Q: What does r2SCAN+U give for Sr7Cu8TiO16 (I4/mmm)?
A: The K0 is 127 GPa.

Q: What does r2SCAN+rVV10 give for KDySe2 (R-3m)?
A: The K0 is 43 GPa.

Q: What does r2SCAN+U+rVV10 give for Fe9O10 (P-1)?
A: The K0 is 170 GPa.

Q: What does r2SCAN meta-GGA give for Hf2Al3C4 (P6_3/mmc)?
A: The K0 is 207 GPa.

Q: What does r2SCAN meta-GGA give for Bi3CuNb12O36 (P1)?
A: The K0 is 83 GPa.

Task: estimate the r2SCAN meta-GGA result for SrNi4O8 (R-3m).
Answer: K0 103 GPa

Q: What does r2SCAN meta-GGA give for K2MgS2 (Ibam)?
A: The K0 is 27 GPa.

Task: estimate the r2SCAN+rVV10 result for La2CdSe4 (Fd-3m).
Answer: K0 52 GPa

Q: What does r2SCAN meta-GGA give for NdCo2B2 (I4/mmm)?
A: The K0 is 151 GPa.

Task: estimate the r2SCAN+rVV10 result for MgBeSi2P4 (C2).
Answer: K0 90 GPa

Q: What does r2SCAN meta-GGA give for LaNi2Al5 (Immm)?
A: The K0 is 102 GPa.

Task: estimate the DFT (PBEsol) result for CoAl5 (I4/mcm).
Answer: K0 108 GPa

Q: What does r2SCAN meta-GGA give for CdPuO4 (Cmmm)?
A: The K0 is 127 GPa.

Q: What does r2SCAN meta-GGA give for Ruddlesden-Popper Sr2HfO4?
A: The K0 is 133 GPa.

Q: What does r2SCAN meta-GGA give for V2IrB2 (Pnnm)?
A: The K0 is 297 GPa.

Q: What does r2SCAN+rVV10 give for NiAs-type MgTe (P6_3/mmc)?
A: The K0 is 52 GPa.

Q: What does r2SCAN meta-GGA give for Lu17Al6MoO36 (P1)?
A: The K0 is 178 GPa.

Q: What does r2SCAN meta-GGA give for LuIr7 (Fm-3m)?
A: The K0 is 310 GPa.

Q: What does r2SCAN meta-GGA give for Gd2AlGe6 (C2/m)?
A: The K0 is 81 GPa.

Task: estimate the r2SCAN+rVV10 result for Ga8Sb7As (F-43m).
Answer: K0 57 GPa

Task: estimate the r2SCAN+rVV10 result for BaSrAs3 (Pnna).
Answer: K0 42 GPa

Q: What does r2SCAN+rVV10 give for Ba2CaAs2 (P2_1/c)?
A: The K0 is 33 GPa.

Q: What does r2SCAN+U give for Li24CaMn3Cl32 (I4/mmm)?
A: The K0 is 30 GPa.

Task: estimate the r2SCAN meta-GGA result for Ti8N5 (P-4m2).
Answer: K0 220 GPa

Q: What does r2SCAN+D4 give for NdTe5 (Pnma)?
A: The K0 is 26 GPa.

Q: What does r2SCAN+U give for Bi2Mn13Al4Ge2O28 (C2/m)?
A: The K0 is 138 GPa.

Q: What does r2SCAN meta-GGA give for Hf5CoSb2 (I4/mcm)?
A: The K0 is 121 GPa.

Task: estimate the r2SCAN meta-GGA result for HfTi3As2 (I4mm).
Answer: K0 148 GPa

Q: What does r2SCAN meta-GGA give for NaMg31Ge16 (I-43m)?
A: The K0 is 54 GPa.

Task: estimate the r2SCAN meta-GGA result for NiNb4Se8 (P63/mmc).
Answer: K0 68 GPa

Task: estimate the r2SCAN meta-GGA result for LiSnTe2 (C2/c).
Answer: K0 33 GPa

Task: estimate the r2SCAN meta-GGA result for PtGeTe (P213).
Answer: K0 121 GPa